Computed values

| crystal | space group | case | theory | remark | ΔQ in the one-dimensional configuration coordinate diagram (+2/+1) [amu^½ Å] | max. atomic displacement, +2/+1 [Å] |
|---|---|---|---|---|---|---|
| monoclinic HfO2 | P21/c | N on the O site, on the O site with 3 Hf neighbours at a mean 2.08 Å, net spin 1 μB at charge +2 and 0 μB at charge +1, in a metastable form at charge +1 | HISS | it has rearranged away from the named sites; one charge is never the lowest (negative U) | 4.59 | 0.41 |